crystal; system; method; rise of the SiF (at 8.8 fs) [Å]; rise of the SiF (at 19.3 fs) [Å]; rise of the SiF (at 31.3 fs) [Å]; rise of the SiF (at 44.8 fs) [Å]; rise of the SiF (at 61.3 fs) [Å]; rise of the SiF (at 79.3 fs) [Å]
initially clean Si(100)-p(2×2) (asymmetric dimers) with 1.7 HF/nm² added; recoil ejection of SiF from the surface, kick along the outward normal to the group SiF as a whole, which has 3 Si-Si bonds to the surface and whose Si lies 1.50 Å below the highest atom, 1.18 nm² cell at 0 K, one trajectory after a recoil of 8.453 eV; r²SCAN molecular dynamics; 0.51; 1.05; 1.55; 2.02; 2.53; 3.02